Simulation summary

SnSi2 (P3m1) | rSCAN | density of states within about 0.4 eV of the Fermi level 0.074 states/eV per atom
LaBi2O4Br (P4/mmm), Sn_Bi, Sn doping level: 12.5% | DFT (PBE) | largest spin moment on one atom 0.313 μB